First-principles data

formula, space group, system, theory, remark, result
amorphous indium gallium zinc oxide with an atomic ratio of In:Ga:Zn = 1:1:2, -, "In atom (bonded to 6 O; 3.69 Å from the defect) at interstitial H (charge +1; as a hydroxyl; nearest metals Ga at 2.4 Å, Zn at 2.6 Å, Zn at 2.8 Å, Ga at 2.8 Å and In at 3.0 Å)", HSE06 on r²SCAN geometries, "such values missed their lab check, which had only other elements; a learned potential made the glass", ¹¹⁵In quadrupolar coupling constant C_Q 114 MHz
aqueous [VO2Cl2]⁻, -, "tetrahedral, singlet", B3LYP-D4/C-PCM with no outer waters, -, maximum harmonic vibrational wavenumber 1012 cm⁻¹
4-layer stack of BN in Ab Ca Ab Bc stacking, -, "site letters run upward through the stack, cations lowercase and anions uppercase", optB86b-vdW, not checked against measurements, "VB edge position relative to E_vac on the upper side -5.769 eV; E_C − E_vac,top -1.527 eV"
amorphous indium gallium zinc oxide with an atomic ratio of In:Ga:Zn = 3:1:2, -, "Zn atom (bonded to 4 O at 1.91 to 1.99 Å), melt-quench model no. 2, without defects", DFT (r2SCAN), such values missed their lab check; a learned potential made the glass, zinc-67 quadrupolar coupling C_Q -19.3 MHz; quadrupolar asymmetry parameter η_Q 0.59
corundum (Al2O3), -, "As at the O position (As_O), net charge -1 e", DFT (r2SCAN), -, distance between As and its 2 nearest Al neighbours 2.12 Å; As–Al bond-stretching stiffness for each of the 2 Al atoms closest to As 20.9 eV/Å²; d(As–Al) for the 3rd–4th nearest Al atoms 2.21 Å; spring constant for stretching between arsenic and the 3rd to 4th closest aluminum atoms 14.9 eV/Å²
Ru(0001) (clean surface), -, "tetrakis(tert-butoxo)hafnium adsorbed on a full inhibitor layer of butanal (bound by butanal → C4H7O* + ½ H2; 3.8 per nm²), surface cell area 1.57 nm²", transition-state theory on optB88-vdW//r²SCAN+rVV10, not checked against measurements; with estimated vibrations, k_B T² d ln k_des/dT for molecular desorption at 250 °C 1.27 eV; log10 of the first-order rate constant for molecular desorption in s⁻¹ at 150 °C 5.7; log10 of the first-order rate constant for molecular desorption in s⁻¹ at 250 °C 8.6; log10 of the first-order rate constant for molecular desorption in s⁻¹ at 350 °C 10.5
tetragonal (P42/nmc) HfO2, -, "clamped to the polar phase's (001) plane at +1% biaxial strain, in its own lowest orientation", DFT (LDA), not checked against measurements, shortest edge length of the pseudo-cubic unit cell 4.977 Å; intermediate pseudocubic lattice parameter 5.027 Å; longest pseudocubic axis 5.234 Å
a-InGaZnO4 (cooling rate 270 K/ps), -, "melt-quench model no. 2, without defects", HSE06 ΔSCF on r²SCAN geometries, such values missed their lab check; a learned potential made the glass, Δ(ΔBE) vs. crystalline In2O3 (mean O 1s BE minus mean In 3d BE) 0.14 eV; offset of the mean oxygen 1s minus gallium 2p binding-energy difference from the crystalline beta-Ga2O3 value -0.43 eV; Δ(ΔBE) vs. crystalline ZnO (mean O 1s BE minus mean Zn 2p BE) -0.35 eV
bare Rh(111) slab, -, "F atom (bonded to Ti) of intact adsorbed TiF4, surface concentration Γ = 1.01 nm⁻²", r²SCAN on r²SCAN+rVV10 geometries, -, initial-state Bader charge of F (no core hole) -0.62 e; Bader charge of F with the core hole (hole charge included) 0.03 e; gain in QTAIM electron population of the adsorbate due to the core hole (exaggerates the charge transfer) 0.62
the aqueous cleavage of the Si-N bond of Si(NH2)3-N(SiH3)2 (a cluster model of silicon nitride) by water (helped by NH3), -, "3 further explicit waters, etchant at 1 mol/L, associative path", r²SCAN-D4/SMD//B3LYP-D4, this method missed its lab check; ωB97M-V's Si-N barriers are far below those from measured etch rates, "overall free-energy barrier ΔG‡ (25 °C, largest climb from the reactants or any earlier minimum) 58.8 kJ/mol; log10 of the Eyring rate constant per bond (s⁻¹) at 25 °C and 1 M etchant 2.5"
Si, "Fd-3m, No. 227", "B_Si at the (111) extrinsic stacking fault, charge state 0, with its electron or hole retained, as under heavy doping", r²SCAN (VASP), -, relaxation volume Ω_rel in the bulk-like region distant from the fault -18.6 Å3
the gas-phase dissociation SiHFBr2 → SiHBr2 + F, -, -, B2GP-PLYP-D3(BJ)//ωB97X-D3(BJ), not checked against measurements, bond dissociation energy (BDE) at 0 K 6.43 eV
O vacancy with added H near the amorphous Al2O3/amorphous InGa3Zn2O8 interface, -, "depth in a-InGa3Zn2O8 = 0.3 Å, relative to interface 1", hybrid DFT (HSE06), one site in one model, "net magnetic moment (spin only) in charge state +1 0.00 μB; nearest-neighbour distance of the H atom (H–Ga), q = +1 1.622 Å; IAO charge of the H atom, charge state +1 -0.30 e"
one V atom on free-standing monolayer 1H-WSe2 with one W vacancy, -, where it lands from below, r²SCAN+rVV10, this method missed its lab check, out-of-plane position relative to the sheet centre plane -2.41 Å
B20 RuSi, -, "Te at the Si position (Te_Si), μ_i = μ_i(pure element) for every species", hybrid DFT (HSE06), an unsure finite-size correction; not checked against measurements, "defect formation energy E^f for a mid-gap Fermi level 3.33 eV; energetically most favorable charge state, Fermi level halfway between VBM and CBM 1 e; E_form at the VBM (q = +2) 2.60 eV; E_form at the VBM (q = +1) 2.96 eV; E_form at the VBM (q = 0) 3.46 eV"
polar orthorhombic HfO2 (space group 29) with cation-site In at 6.25% and compensating O vacancies on 1.56% of the O sublattice, -, "(111) film, in-plane biaxial strain -2%, a single quasi-random Hf30In2O63 configuration", r²SCAN+rVV10, -, average QTAIM atomic charge of In 2.01 e; average QTAIM atomic charge of Hf 2.72 e; average QTAIM atomic charge of O -1.36 e